Computed values

MACE-MPA-0 (machine-learned potential) predicts that BrCd2Cs2I5 (I4/mmm, No. 139) (remark: doubtful: the cell and its end members may not have kept one structure) has a ΔH_mix relative to CsCdBr3 (Pm-3m) and CsCdI3 (Pm-3m) of 2.421 meV atom⁻¹.